DFT results

the reaction Ni(CH2CHCH)(Cp)* → Ni(Cp)* + CH2CHCH* on Al-terminated Ni2Al3(10-11) was studied in optB88-vdW//rev-vdW-DF2 (remark: the same calculation in rev-vdW-DF2 missed its lab check), where its activation barrier from the adsorbed reactant equals 0.11 eV. Within r2SCAN, Ag migration by the vacancy mechanism in NbAl3 (I4/mmm) (on Al's site, paired with a vacancy of Al) (remark: not checked against measurements; activation energies built on it missed their lab check) is found to have a migration barrier (within the (001) plane) of 1.51 eV, a upper bound on the migration barrier (in all three dimensions) of 1.72 eV and a top of the highest hop in which the guest moves (above the lowest guest-vacancy pair) of 1.51 eV. The point defect Ga_Mg in MgO (charge 0, spin 1/2, about Oh symmetry, nucleus: O with 5 Mg at 2.06 to 2.11 Å and 1 Ga at 2.19 Å, 2.19 Å from the atom with the most spin, mean of 6 alike) was studied in r²SCAN on HSE06 geometries (remark: this charge is never the stable one), where its quadrupole coupling eQVzz/h of ¹⁷O equals -1.23 MHz and its net spin on the atom (in its Voronoi cell) equals 0.074 electrons. Within HSE06 + one-dimensional multiphonon theory, the point defect V_Ti in anatase (O2Ti) (total spin moment of 1 μB in the -1 charge state and 0 μB in the -2 charge state, with a metastable structure in the -2 charge state) (remark: one charge is never the lowest (negative U); the host also self-traps holes; from an extrapolated curve; other routes probably dominate; such values missed their lab check badly, and real capture can be far faster) is found to have a direct multiphonon capture cross-section at 300 K (hole capture at charge -2) of 5.9e-16 cm², a direct multiphonon capture cross-section at 150 K (hole capture at charge -2) of 8.5e-16 cm², a direct multiphonon capture cross-section at 450 K (hole capture at charge -2) of 5.7e-16 cm², a direct multiphonon capture coefficient at 300 K (hole capture at charge -2) of 5.6e-09 cm³/s and an activation energy of the capture cross-section near 300 K (hole capture at charge -2) of -0.01 eV. Within r²SCAN+rVV10, the etch step (*Ge)(*GeH)2Ge(OH) + H2O(g) → (*GeH)2Ge(OH)2 + *GeH (H2O breaking the Ge-Ge back bond) on slab of Ge(110) whose top-layer atoms are each capped with one H (in-plane cell area of 1.36 nm²) (remark: the saddle covers only part of the step) is found to have a Ge-O distance at the transition state (a bond that the reaction forms) of 1.92 Å, a Ge-H distance at the transition state (a bond that the reaction forms) of 1.83 Å, a O-H distance at the transition state (a bond that the reaction breaks) of 1.21 Å, a Ge-Ge distance at the transition state (a bond that the reaction breaks) of 3.78 Å and a lower bound on the transition state's imaginary frequency of 691 cm-1. TaF5 adsorbed on a silicon-terminated TaSi2(10-12) slab precovered with 13.8 hydrogen atoms per nm² (A = 1.53 nm²) was studied in RPBE//rev-vdW-DF2 (remark: the same calculation in rev-vdW-DF2 missed its lab check on clean surfaces; it binds differently on the clean surface), where its change in adsorption energy from the clean surface (positive if weaker) equals -0.06 eV. an unsupported (110) slab of rutile SnO2 (space group P42/mnm) containing 6 cation layers (bare 2×1 supercell of 43 Å² with 1 Ti substituting for Sn, dopants at mid-film) was studied in LDA on r²SCAN+rVV10 geometries (remark: not checked against measurements), where its solution energy (taking up rutile TiO2 and giving off rutile SnO2) equals 0.444 eV per Ti and its magnitude of the change on doping in the vacuum-level step equals 0.11 eV. Brittle cleavage parallel to the (100) crystallographic plane of AsIn (F-43m, no. 216) (cleaved between atomic layers 1.53 Å apart, one surface In-terminated and the other As-terminated) was studied in r²SCAN+rVV10 on r²SCAN geometries (remark: not checked against measurements; the clean faces are a reconstruction, which may need heat to form; may depend on the slab's thickness), where its relaxed work of separation (both faces together, in the 1×1 cell) equals 2.81 J/m². Within HSE06, the point defect Ag_Si in zinc-blende GeSi (an ordered alloy, charge -1, spin 1, about C3v symmetry, nucleus: Si with 4 Ge at 2.39 to 2.41 Å, 3.9 Å from the atom with the most spin, mean of 6 alike) (remark: the ground state is unsure; the isotropic part lacks core polarization) is found to have a principal ²⁹Si hyperfine value (smallest in size) of -3.50 MHz, a principal ²⁹Si hyperfine value (middle in size) of -4.14 MHz and a principal ²⁹Si hyperfine value (largest in size) of -9.86 MHz. Si on Ga's site next to interstitial N in wurtzite GaN (P63mc) (charge +1, Cs symmetry, local vibrational mode: the 5th highest of 11, mostly of atoms other than the defect's N and Si) was studied in r2SCAN (remark: may lie within the host's longitudinal optical band), where its harmonic wavenumber equals 771 cm-1, its harmonic wavenumber (¹⁵N in place of ¹⁴N at the defect's N) equals 770 cm-1 and its harmonic wavenumber (³⁰Si in place of ²⁸Si at the defect's Si) equals 769 cm-1. Within RPBE on r²SCAN+rVV10 geometries, the Ru/o-Hf0.5Zr0.5O2/Ru stack in short circuit ((111)-oriented Pca2_1 film, (0001)-oriented metal) (thickness 6 cation planes, ordered alloy, hcp Ru electrodes strained onto the film, abrupt single-domain, P with respect to cubic fluorite, top interface with its first electrode layer replaced by W, P directed away from the top) (remark: the same calculation in HSE06 missed its lab check) is found to have an electron barrier (interface that the polarization points away from) of 1.38 eV, an electron barrier (interface that the polarization points toward) of 1.83 eV, a hole barrier (interface that the polarization points away from) of 2.73 eV and a hole barrier (interface that the polarization points toward) of 2.29 eV. monolayer SnSSe on monolayer HfSe2, S-Sn-Se from the bottom, in the stacking halfway between AbC AbC and AbC BcA (stacking sequence read from the bottom up, capital letters denote anions, lattice-matched by strain) was studied in HSE06-D3(BJ) on r²SCAN+rVV10 geometries (remark: not checked against measurements), where its electrostatic potential step (vacuum above minus below) equals 281.6 mV. Within HSE06, the Ga_Al–O_i pair in α-Al2O3 (ground-state configuration in each charge state) (remark: not checked against measurements) is found to have a relaxation volume (charge +1, Fermi level at the valence band top) of 12.6 Å³ and a relaxation volume (charge +1, Fermi level at the conduction band bottom) of 20.8 Å³. Within rev-vdW-DF2, the dissociation of adsorbed C6H6 into adsorbed cyclo[CCHCHCHCHCH] and adsorbed H on Rh(100) is found to have a C-H distance in the transition state (breaking bond) of 1.70 Å, a magnitude of the transition state's imaginary frequency (rigid slab) of 777 cm-1, a net Bader charge on the adsorbate in the transition state of -0.23 e and a zero-point correction to the forward barrier of -0.19 eV. interstitial H near the interface of nitrided SiO2 on 4H-SiC(11-20) (4.9 Å into the amorphous SiO2 from interface 2, bonded to 1 O at charge +1, bonded to 1 Si at charge -1) was studied in HISS (remark: one site in one model; shallow levels aren't counted; its depth differs with its charge), where its stable charge with the Fermi level at the VBM of 4H-SiC equals 1 e and its stable charge with the Fermi level at the CBM of 4H-SiC equals -1 e. Within r²SCAN+rVV10, cubic-phase TaN (100) surface, bare before adsorption, with 20.8 × 10¹⁴ H atoms/cm² adsorbed (cell area 0.77 nm²) (remark: a rebuilt layer, which a real surface needn't reach; r2SCAN+rVV10's magnetism here may be an artefact; the slab may be too thin; the starting surface has a lower form) is found to have a mean Bader charge before the modification (surface Ta bonded to 4 H of the added atoms) of 1.90 e, a mean Bader charge after the modification (surface Ta bonded to 4 H of the added atoms) of 1.87 e, a mean length of the intact back bonds to N before the modification (surface Ta bonded to 4 H of the added atoms) of 2.220 Å and a mean length of the intact back bonds to N after the modification (surface Ta bonded to 4 H of the added atoms) of 2.347 Å. Within LC-ωPBE-D3(BJ)/SMD//B3LYP-D4, the aqueous cleavage of the Ge-Si bond of Ge(SiH3)3-SiH3 (a cluster model of SiGe) by acid hydrolysis with H3O⁺ (3 further explicit waters, etchant at 1 mol/L, dissociative path) (remark: this method missed its lab check; ωB97M-V's barriers for Ge and SiGe are far above those from measured etch rates) is found to have a Gibbs energy barrier at 25 °C (largest rise from the reactants or any minimum reached first) of 216.8 kJ/mol and a log10 of the Eyring rate per bond in s⁻¹ (25 °C, 1 mol/L of etchant) of -25.2. The reaction Ge-Se + H2 → Ge-H + H-Se of one molecule with one Ge-Se bond in a-GeSe (for one 2.4 Å Ge–Se bond selected for low product energy, attacked Ge coordinated by 4 Se, leaving Se by 2 Ge, Ge–Se–Ge angle 94°) was studied in rev-vdW-DF2 on r²SCAN+rVV10 geometries (remark: not checked against measurements; a learned potential made the glass), where its energy of the molecule beside the bond before it reacts (relative to the free gas and the empty glass) equals 0.22 eV. scandium-doped HfO2 in the polar Pca2_1 phase, Sc on 6.25% of cation sites with compensating V_O on 1.56% of O sites ((111)-oriented film at 0% epitaxial strain, biaxial, one Hf30Sc2O63 special quasirandom structure, uniform switching in which polar layers become spacers and vice versa) was studied in r²SCAN+rVV10 (remark: not checked against measurements), where its switching barrier equals 69.9 meV per formula unit, its energy of the reversed state relative to the start, with the dopants left in place equals 11.8 meV per formula unit, its spontaneous polarization (half the charge switched along c) equals 50.8 μC/cm² and its spontaneous polarization (normal to the film) equals 29.5 μC/cm². a vacuum-separated ZrO2 (001) slab containing 6 cation layers and constructed from the monoclinic structure (space group P21/c) (p(2×1), clean surfaces, 1 substitutional Ba at Zr sites with 1 O vacancy per 54 Å² cell, dopants in the surface cation layer) was studied in r²SCAN+rVV10 (remark: not checked against measurements), where its mean effective coordination number of Ba equals 4.3, its mean bond length of Ba equals 2.608 Å, its mean Bader charge of Ba equals 1.60 e, its shortest distance from Ba to O vacancy equals 1.92 Å and its mean change in the bond vectors far from the dopants equals 0.04 Å. interstitial Si near the interface of SiO2 on Si(001) (model 3) (5.4 Å on the Si side of interface 1, coordinated by 4 Si at charge +2 and by 4 Si at charge -1) was studied in r2SCAN (remark: one site in one model; the defect moves or rebonds away from this site; the same calculation in HSE06 missed its lab check), where its effective correlation energy U (charge -1) equals 0.41 eV. Within RPBE//rev-vdW-DF2, the step Ru(CH2C(CH)CH2)* → Ru* + CH2C(CH)CH2* on the Al/Ru-terminated RuAl(110) surface (remark: this method puts whole depositions too far uphill) is found to have a reaction energy (each species adsorbed separately) of 0.63 eV. Within r2SCAN, nitrogen substituting for oxygen together with added hydrogen near the amorphous SiO2/amorphous InGaZnO4 interface (at a depth of 3.0 Å in amorphous InGaZnO4 from interface 1) (remark: one site in one model; includes a wider rearrangement of the stack; its depth differs with its charge; the passivant doesn't stay bonded at the defect; not checked against measurements) is found to have a binding energy (positive if bound) relative to a free H atom (charge +1 before and after) of 3.54 eV. Within r2SCAN, ZnO (P63mc) at a doping level of 1.2×10²¹ cm⁻³ (2.78% substitution of Zn by V) (neutral dopants arranged periodically, fixed undoped r2SCAN cell, without spin-orbit interaction) (remark: not checked against measurements; one dopant per cell can't show mixed charge states) is found to have a number of free electrons per dopant of 1.